DFT results

We ran PBEsol on Zn2Ge2P3Sb [C2] and found that its hole eff. mass (directional harmonic avg.) is 0.153 mₑ, its G_Hill is 43.59 GPa, its VRH-averaged elastic modulus E is 109.1 GPa, its Poisson's ratio (Hill) is 0.251 and its isotropic aggregate VP is 5.267 km s⁻¹.